First-principles data

RbAgH2I4 [I222]
functional: DFT-PBEsol
enthalpy of formation: -0.59 eV/atom

Ga2AsP [#115], 3 + 3 superlattice
functional: PET-OMat-S (machine-learned potential)
atomic volume: 22.3 A^3/atom

BeNa2I3Br [#8]
functional: DFT-PBEsol
atomic volume: 33.8 A^3/atom

Au2Cu2Sn [#107]
functional: MACE-MPA-0 (machine-learned potential)
shear modulus (VRH average): 11.43 GPa
E_VRH: 33.03 GPa
second-order elastic constant C11: 102.8 GPa
second-order elastic constant C12: 99.99 GPa
second-order elastic constant C13: 96.48 GPa
second-order elastic constant C33: 111.2 GPa

KCaScF6 [#174]
functional: DFT-r2SCAN
calculated band gap Eg: 6.76 eV

RbIrS2 [#166]
functional: DFT-HSE06
calculated smallest valence-to-conduction band gap at the same k-point: 2.509 eV

CdHgZn2S4 [#160], -4.5% uniaxial strain along [11-20]
functional: PBEsol+U
atomic volume: 21.4 A^3/atom

ZrCo2Sb2 [#139]
functional: r²SCAN+rVV10
net magnetization: 0.29 Bohr magnetons per atom

zinc-blende CdTe [F-43m]
functional: LC-ωPBE
calculated band gap Eg: 6.03 eV
experimental value: band gap = 1.49 eV (300 K)

Al2TeSe4 [#87], +1% biaxial strain in the (001) plane
functional: DFT-r2SCAN
remark: without LO-TO splitting
ω_max(Γ): 420 cm^-1

CaRu2Zn2B [#123]
functional: PET-OMat-S (machine-learned potential)
second-order elastic constant C44: 36.88 GPa
Poisson's ratio (Voigt–Reuss–Hill average): 0.278
longitudinal sound velocity vl (polycrystalline): 5.351 km/s
speed of sound (shear waves, polycrystal): 2.966 km/s
θD from elastic constants: 388.9 K

Hf2V3Pt [#166]
functional: DFT-HSE06
DOS near EF (about ±0.2 eV): 0.615 states/eV per atom